Computed values

YCo3B2 (space group P6/mmm) (at 20 GPa) was studied in PET-OMat-S (machine-learned potential) (remark: without LO-TO splitting), where its ω_max(Γ) equals 695 cm⁻¹.
Within optB88-vdW, BiSO (space group I4/mmm) is found to have a mean atomic volume of 19.7 Å³/atom.
the Ti-W compound Ti3W2 (space group R-3m) was studied in HISS, where its minimum optical phonon frequency ω_min at the Γ point (imaginary modes negative) equals 112.2 cm⁻¹.
Within PBEsol+DMFT, NbIrSn (space group F-43m) is found to have a largest paramagnetic-state d-shell local moment at long times of 0.000 μ_B and an instantaneous d-shell moment (maximum over sites) of 1.709 μ_B.